DFT results

Q: What does DFT (LDA) give for GaAuYLi (space group F-43m)?
A: The hole mass (harmonic mean over directions) is 0.300 m_e.

Task: estimate the DFT (PBEsol) result for AlHg2AgSe3S (space group Cm).
Answer: formation energy -0.4 eV per atom